Computed values

According to r2SCAN, an In atom (with a share of the trapped electrons; neighbours O at 2.19, 2.22, 2.25 and 2.42 Å; nearest metal In at 2.93 Å; 1.65 Å from the defect) at an O vacancy (charge 0; the missing O was bonded to 2 In and 1 Zn; nearest metals In at 1.6 Å, In at 1.7 Å, Zn at 2.2 Å, Ga at 3.2 Å and Zn at 3.3 Å) in InGaZnO₄ (amorphous, low density, 5.24 g/cm³) (remark: such values missed their lab check, which had only other elements; a learned potential made the glass) has a nuclear quadrupole interaction constant C_Q(¹¹⁵In) of 315 MHz and an electric-field-gradient (EFG) asymmetry η of 0.81.